InAlP2:Zn (P-4m2, [Zn] = 6.8×10²⁰ cm⁻³, 6.25% of Al sites) (ordered alloy supercell, periodic charge-neutral doping, pristine r2SCAN lattice constants, SOC not included) was studied in TASK on r²SCAN geometries (remark: not checked against measurements), where its E_V − E_F (undoped host with the same number of holes in jellium) equals 0.218 eV.